| formula | functional | interfacial energy per unit area (γ_int) [J/m2] |
|---|---|---|
| Sc5Si3 on Ge(001) | r2SCAN meta-GGA | -0.0990 |
| Zr5Si3 on top of Ge(001) | r2SCAN meta-GGA | 0.191 |